DFT results

compound	space group	system	theory	remark	electron affinity [eV]	measured
rutile (titanium dioxide)	-	(1 1 0) slab, 13.0 Å film	LDA	-	5.7	TiO2 (rutile, P42/mnm): electron affinity 3.9 eV (approximate)
InGaAlP<sub>3</sub>(0 1 0) surface	Imm2	5.9 Å film	r2SCAN+rVV10	-	5.0	-
Mo<sub>3</sub>S<sub>5</sub>Se	Cm	two-dimensional crystal, 2 layers	LDA	doubtful	4.4	-
BiSbSeTe<sub>2</sub>	R3m	two-dimensional crystal, 3 layers	PBEsol+D3(BJ)	doubtful	4.6	-
cesium zirconium iodide (Cs<sub>2</sub>ZrI<sub>6</sub>)	Fm-3m	(1 1 1) slab, 13.3 Å film	HSE06@PBE	-	3.1	-
Ba<sub>2</sub>TiMnSb<sub>4</sub>(1 0 0) surface	I-4m2	4.4 Å film	GGA-PBE	doubtful	4.0	-
SiSn(11-20) surface	P3m1	8.5 Å film, hydrogen-capped	GGA-PBE	-	3.3	-
Cu<sub>2</sub>ClI(0 1 0) surface	Pmc2<sub>1</sub>	7.0 Å film	PBE+D3(BJ)	-	2.7	-
lithium indium oxide (LiInO<sub>2</sub>)	R-3m	(11-20) slab, 4.8 Å film	GGA-PBEsol	-	3.9	-
K<sub>2</sub>MgH<sub>2</sub>F<sub>2</sub>(0 0 1) surface	I4/mmm	6.6 Å film	GGA-PBEsol	-	0.7	-
Pt<sub>3</sub>SSe<sub>5</sub>	R3	two-dimensional crystal, 1 layer	LDA	doubtful	4.7	-
Sb<sub>3</sub>GaSe<sub>4</sub>Te<sub>2</sub>	Cm	two-dimensional crystal, 1 layer	r2SCAN+D4	doubtful	4.3	-